Task: estimate the r²SCAN+rVV10 result for a free-standing (101) film of 8 cation layers cut from polar orthorhombic (Pca21) HfO2 (polar axis c, with 1 × (OH⁻ added on the positive face and H⁺ added on the negative face) per 36 Å² cell) (remark: not checked against measurements).
Answer: Δd_7,8/d_bulk (cation layers counted from the positive-polarization face) -10.9 %

Task: estimate the r²SCAN+rVV10 result for an unsupported 12-cation-layer (001) slab cleaved from ferroelectric o-ZrO₂ (Pca21) (polar axis c, bare, faces named by its polarization as cut) (remark: this method missed its lab check; the film left that phase as it relaxed, and what it became depends on the search).
Answer: Δd_7,8/d_bulk (cation layers counted from the positive-polarization face) -8.5 %, Δd_8,9/d_bulk (cation layers counted from the positive-polarization face) 11.9 %, Δd_9,10/d_bulk (cation layers counted from the positive-polarization face) -8.8 %, Δd_10,11/d_bulk (cation layers counted from the positive-polarization face) 12.1 % and Δd_11,12/d_bulk (cation layers counted from the positive-polarization face) -10.5 %

Q: What does r²SCAN+rVV10 give for an unsupported 8-cation-layer (011) slab cleaved from ferroelectric o-Hf₀.₅Zr₀.₅O₂ (Pca21) (polar axis c, Hf and Zr in alternate planes, with 1 × (O²⁻ added on the positive face and O²⁻ taken off on the negative face) per 37 Å² cell) (remark: not checked against measurements; it may have no barrier to the lower form; only metastable)?
A: The Δd_7,8/d_bulk (cation layers counted from the positive-polarization face) is -4.8 %.